First-principles data

At the HSE06 level, the Fe-Ge pair (Fe(Ga)–Ge(Ga)) in monoclinic gallium oxide (charge +1, spin 5/2, on the Ga site with 4 O at a mean 1.84 Å and the Ga site with 6 O at a mean 2.00 Å, about C1 symmetry, nucleus: Ga with 4 O at 1.83 to 1.86 Å, 3.28 Å from the atom with the most spin) (remark: the isotropic part lacks core polarization) shows a principal value of A(⁶⁹Ga) closest to zero of 4.03 MHz, a ⁶⁹Ga principal hyperfine coupling constant (second largest in magnitude) of 4.65 MHz and a gallium-69 hyperfine parameter along the principal axis of strongest coupling of 6.76 MHz.
According to r2SCAN on HSE06 geometries, a Zn-on-La substitution (Zn(La)) in hexagonal lanthanum oxide (charge +2, spin 3/2, about C3v symmetry, nucleus: O with 4 La at 2.29 to 2.47 Å, 4.93 Å from the atom with the most spin, mean of 3 alike) (remark: a lower, rearranged state exists; the ground state is unsure; in a test radical the isotropic part was over 25% off the all-electron value) has a ¹⁷O isotropic hyperfine coupling constant of -1.45 MHz and a ¹⁷O dipolar hyperfine coupling T (A∥ = a_iso + 2T) of -1.66 MHz.
According to HISS, the F interstitial (Fᵢ) in c-indium oxide (spin magnetic moments of 1 and 0 μB in charge states 0 and -1, respectively) (remark: one vibration describes it poorly; such values missed their lab check) has an effective phonon energy ħΩ in charge state 0, along the 0/-1 configuration coordinate of 22 meV, a Huang–Rhys factor in charge state -1, starting from the geometry of charge state 0 of 61 and an effective phonon energy ħΩ in charge state -1, along the 0/-1 configuration coordinate of 27 meV.
At the HSE06 on r2SCAN geometries level, an O atom (bonded to 3 In; 3.39 Å from the defect) at interstitial H (charge -1; as a hydroxyl; nearest metals In at 2.6 Å, In at 2.6 Å, In at 2.9 Å, In at 3.2 Å and In at 3.5 Å) in amorphous In-Ga-O with In:Ga = 3:1 (remark: such values missed their lab check; a learned potential made the glass; metals trap two of the electrons, and in HSE06 such forms are almost never as stable as charge +1) shows a ¹⁷O quadrupole coupling C_Q (eQV_zz/h) of 7.03 MHz.
According to r2SCAN on HSE06 geometries, the Be-N pair (Be(C)–N(C)) in diamond (carbon) (charge 0, spin 1/2, about Cs symmetry, nucleus: C with 4 C at 1.53 to 1.56 Å, 2.42 Å from the atom with the most spin, mean of 2 alike) has a spin-up minus spin-down electron count in the atom's Voronoi cell of 0.036 electrons.
According to PBEsol, the Ge–vacancy pair moving on the Pt sublattice in face-centered cubic platinum (path: the lowest for long-range travel) (remark: this method missed its lab check) has a lowest principal component of the activation elastic dipole tensor, transition state minus the orientation average of the ground state (positive if the crystal expands) of 1.5 eV, a middle eigenvalue of ΔP = P_saddle − ⟨P_ground state⟩, with ⟨ ⟩ the average over orientations (positive for lattice expansion) of 1.9 eV and a largest principal value of the saddle-point elastic dipole tensor relative to the orientationally averaged ground-state dipole tensor (positive for lattice expansion) of 9.0 eV.
At the HSE06 on r2SCAN geometries level, an In atom (bonded to 4 O; 3.95 Å from the defect) at an O vacancy (charge +2; the missing O was bonded to 3 In and 1 Ga; nearest metals In at 2.2 Å, In at 2.3 Å, In at 2.5 Å, Ga at 2.6 Å and Ga at 3.1 Å) in amorphous oxide with a metal composition of In:Ga:Zn = 2:1:3 (remark: such values missed their lab check, which had only other elements; a learned potential made the glass) shows a quadrupole coupling constant C_Q of ¹¹⁵In of 291 MHz.
According to r2SCAN, the Ca-H pair (Ca(Y)–Hᵢ) in cubic yttrium oxide in Ia3̄, No. 206 (charge 0, C1 symmetry, local vibrational mode: the highest of 3, mainly a stretch of O-H) (remark: the neighbours' giving way would lower it by roughly 3%) has a v = 0 → 1 transition wavenumber in this mode's one-dimensional anharmonic potential of 3212 1/cm, a first-overtone band position including anharmonicity of 6198 1/cm, an anharmonically corrected fundamental band position after H-to-D exchange of 2383 1/cm, an anharmonic H/D frequency ratio of 1.348 and a relative anharmonic shift from the harmonic wavenumber of -6.3 %.
According to r2SCAN with semicore states, the 18 In atoms in amorphous oxide with a metal composition of In:Ga:Zn = 1:2:1 (pristine, quenched model 8) (remark: such values missed their lab check, which had only other elements; a learned potential made the glass) has a ¹¹⁵In C_Q magnitude averaged over all sites of 237 MHz, a magnitude of the ¹¹⁵In quadrupole coupling constant C_Q averaged over the 7 atoms with 5 O nearest neighbors of 287 MHz and a magnitude of the ¹¹⁵In quadrupole coupling constant C_Q averaged over the 11 atoms with 6 O nearest neighbors of 204 MHz.
According to r2SCAN-D4/SMD//B3LYP-D4, the aqueous Si(CH₃)(NH₂)₂-NHSiH₃ + H₃PO₄ + H₃O⁺ reaction (Si–N cleavage, SiCN cluster model) (explicit solvation by 3 extra waters, 1 molar etchant in preassociated form, associative channel) (remark: this method missed its lab check; the change with temperature is unreliable; probably overstates the barrier, as another protonated group would leave first; ωB97M-V's Si-N barriers are far below those from measured etch rates) has a log10(k_Eyring/s⁻¹) per bond at 80 °C with 1 mol/L pre-associated etchant of 6.5 and a log10(k_Eyring/s⁻¹) per bond at 160 °C with 1 mol/L pre-associated etchant of 7.7.
At the BEEF-vdW on rescaled rev-vdW-DF2 geometries level, atomic nitrogen incorporated interstitially just below the Al-terminated (100) facet of NiAl (most stable subsurface site within 2.15 Å of the surface, 1.5 N per nm²) (remark: the same calculation in rev-vdW-DF2 missed its lab check on pure metals; the clean slab may be magnetic) shows a N absorption energy E_abs referenced to gas-phase NH₃ − 3/2 H₂ (negative values are exothermic) of 1.73 eV.
According to optB88-vdW on rev-vdW-DF2 geometries, an ordered monolayer of the thiol C18H38S (R-SH → RS* + ½ H2, R = octadecyl) on clean (100) facet of ZrN (grafting density 4.77 molecules/nm², 1 per simulation cell) (remark: this kind of calculation missed its lab check; such changes were mostly too negative; noisy by about 0.05 eV) has a coating-induced work function change of 0.94 eV.